## MnFeCo3Ni3 (space group P-4m2), +3.6% biaxial strain in the (001) plane
SCAN results
magnetization M: 1.69 μ_B/atom

## CoAg (space group P-6m2), -1.2% uniaxial strain along [1-100]
DFT (PBEsol) results
magnetization M: 0.88 μ_B/atom

## Fe6PtGe (space group P4/mmm, #123), -2.4% [001] uniaxial strain
WC results
magnetization M: 1.79 μ_B/atom

## Fe2Co3 (space group I4/mmm)
r2SCAN meta-GGA results
magnetization M: 2.24 μ_B/atom

## Ba2Mn5Ge3O18 (space group P-6, #174)
r2SCAN meta-GGA results
magnetization M: 0.54 μ_B/atom

## Ge2VSbS5 (space group P3m1)
HSE03 results
magnetization M: 0.22 μ_B/atom

## Cr2Re2O9 (space group Fdd2, #43)
PBE+U results
magnetization M: 0.00 μ_B/atom

## kirschsteinite (CaFeSiO4)
PBE+U results
magnetization M: 0.00 μ_B/atom

## SrFeCO2 (space group P4/mmm, #123), -3% [001] uniaxial strain
revTPSS results
magnetization M: 0.34 μ_B/atom

## Co (space group Fm-3m)
LDA+SOC results
magnetization M: 1.54 μ_B/atom
observed: saturation moment per atom 1.7 μB (fcc, bulk phase value)

## MgCrPBr (space group Pmm2), +3% shear strain between [010] and [001]
r2SCAN meta-GGA results
magnetization M: 1.00 μ_B/atom

## Mn3Ni5 (space group Im-3m, #229)
DFT (PBE) results
magnetization M: 1.75 μ_B/atom

## BiSbCr2O6 (space group R3, #146)
r2SCAN meta-GGA results
magnetization M: 0.60 μ_B/atom

## NbMo3O8 (space group C222)
DFT (PBEsol) results
remark: doubtful: the run may have ended in a false, metastable or unconverged electronic or spin state
magnetization M: 0.32 μ_B/atom

## VS2, sheet
r2SCAN meta-GGA results
magnetization M: 0.34 μ_B/atom

## CoS (space group P4/nmm)
PBE+D3(BJ) results
magnetization M: 0.19 μ_B/atom

## Mn2Co2N (space group P4/mmm, #123)
DFT (PBEsol) results
magnetization M: 1.16 μ_B/atom

## VNbO4 (space group Cmmm)
revPBE results
magnetization M: 0.31 μ_B/atom

## V5Mn5Si6 (space group P31m, #157)
r2SCAN meta-GGA results
remark: not the ground state; doubtful
magnetization M: 0.75 μ_B/atom

## CdCoF4 (space group Cmmm, #65)
HSE06 hybrid DFT results
magnetization M: 0.50 μ_B/atom

## MnFeNi2 (space group P4/mmm, #123)
DFT (PBEsol) results
magnetization M: 1.87 μ_B/atom

## VGe2Bi (space group R3m, #160)
r2SCAN+rVV10 results
magnetization M: 0.44 μ_B/atom

## CoPd2Ni (space group Pmm2)
optB88-vdW results
magnetization M: 0.79 μ_B/atom

## MgMnOTe (space group Pm, #6)
DFT (PBEsol) results
magnetization M: 0.05 μ_B/atom

## ErGa2 (space group P6/mmm), -0.5% biaxial strain in the (10-10) plane
DFT (PBEsol) results
magnetization M: 0.83 μ_B/atom

## Cu2FeSiTe4 (space group Fmm2, #42)
PBE+U results
magnetization M: 0.00 μ_B/atom

## FeNiB (space group Fmmm, #69), (100) in-plane biaxial strain of -1.5%, no out-of-plane cell relaxation
DFT (PBEsol) results
remark: doubtful
magnetization M: 0.55 μ_B/atom

## copper cobalt tin selenide (space group Fmm2, #42)
HSEsol results
magnetization M: 0.00 μ_B/atom

## manganese iodide, 2D form
DFT (PBE) results
magnetization M: 1.67 μ_B/atom

## SbVAs2I2 (space group P-6m2, #187)
DFT (PBE) results
magnetization M: 0.16 μ_B/atom

## MnNiBAs (space group Pm, #6), under 6 GPa pressure
DFT (PBE) results
magnetization M: 0.26 μ_B/atom

## FePtMn2 (space group F-43m, #216)
DFT (PBE) results
magnetization M: 1.91 μ_B/atom